First-principles data

palladium platinum selenide PdPtSe2 (space group P42/m, No. 84) by r2SCAN => theoretical band gap 0.0 eV